DFT results

| crystal | space group | system | functional | result |
|---|---|---|---|---|
| Ga7Ni3 | Im-3m | - | DFT-LDA | density of states within about 0.4 eV of the Fermi level 0.264 states/eV per atom |
| BaYP2O8 | P-3m1 | N substituting for O (1-fold site), 1 in 24 | vdW-DF3-opt2 | density of states within about 0.4 eV of the Fermi level 0.621 states/eV per atom |
| Rh3SiY2 | R-3m | - | mBEEF | density of states within about 0.4 eV of the Fermi level 0.491 states/eV per atom |
| C2N4Ti5V | Cm | Hf-on-Ti substitution (site 4 of 5), 1 out of 15 | DFT (PBEsol) | substitution energy 0.2 eV |
| Ca2Hf3O8 | C2/m | (100) surface, 15.7 Å film | DFT (r2SCAN) | ionization potential 4.4 eV |
| Br6Na3V | C2 | (100) surface plane, film thickness 13.4 Å | r²SCAN+D3(BJ) | magnetic moment 0.2 μB/atom |
| CdZn5Te6 | P3m1 | neutral Zn interstitial, 36-atom cell, from the pure elements | DFT (r2SCAN) | formation energy 2.0 eV |
| CdGa2Se2Te2 | P1 | - | HSE12s | calculated widest gap near the Fermi level 2.081 eV; calculated gap between filled and empty levels 2.081 eV |
| As5BGa2In2 | R3m | (11-20) surface plane, film thickness 4.0 Å | DFT-LDA | electron affinity 3.9 eV |
| Mn4AuC2As | P-6m2 | neutral Mn vacancy (site 2 of 2), 32-atom cell, from the pure elements | SevenNet-0 (machine-learned potential) | formation energy 1.4 eV |
| ZnAs2F12 | P-1 | - | M05-2X | calculated widest gap near the Fermi level 10.59 eV; calculated gap between filled and empty levels 10.59 eV |
| alpha-VIr | Cmmm | (100) surface, 5.8 Å film | DFT (r2SCAN) | density of states within about 0.2 eV of the Fermi level 0.994 states/eV per atom |